First-principles data

We ran HISS on a Ru atom occupying a Fe lattice site ($\mathrm{Ru_{Fe}}$) in CuAl2-type FeGe$_{2}$ (1-in-8 replacement) and found that its electronic density of states near the Fermi level (within about 0.4 eV) is 0.200 states/eV per atom, its spin polarization near E$_{F}$ is 38.54 %, its cell spin magnetic moment is 16.65 μ_B and its max. atomic spin moment m$_{s}$ is 3.031 μ_B.

When trigonal RuRh$_{7}$Pt$_{4}$ in P$\bar{3}$m1 is calculated with r²SCAN, the cell parameter a is 2.721 Å and the lattice constant c is 26.67 Å.

When orthorhombic PtAg (010) in Pmmn (film 7.1 angstroms in thickness) is calculated with r²SCAN, the electronic density of states near the Fermi level (within about 0.2 eV) is 0.559 states/eV per atom.

When orthorhombic LuPd$_{2}$Si (100) in Pnma (film 7.1 angstroms in thickness) is calculated with HSE06, the electronic density of states near the Fermi level (within about 0.2 eV) is 0.608 states/eV per atom.

When a La atom occupying an Y lattice site ($\mathrm{La_{Y}}$) in tetragonal Y$_{2}$PtCu$_{4}$Ga$_{3}$ in P$\bar{4}$m2 (1-in-8 replacement) is calculated with PBEsol, the substitutional energy is 0.23 eV.

When Ge substituting for O in LiLa2FeO6 in R-3 (1 in 24) is calculated with r2SCAN+rVV10 (remark: not the ground state), the cell spin magnetic moment is 16 μ_B and the max. atomic spin moment m$_{s}$ is 3.173 μ_B.

We ran r²SCAN on monoclinic Ag$_{2}$CdSnS$_{3}$Se in Cm and found that its strong-absorption onset (α = 10 μm⁻¹) is 2.011 eV, its spectral reflectance at 589 nm is 23.18 %, its refractive index at 589 nm is 2.749, its extinction coefficient κ (λ = 589 nm) is 0.509, its refractive index at 193 nm is 2.352 and its extinction coefficient κ (λ = 193 nm) is 1.570.

When a (11$\bar{2}$0) thin film of ZnAlPS (thickness: approx. 13 Å, indexing: ordered cell, substitution: N for outermost P) is calculated with TASK, the EA is 2.47 eV.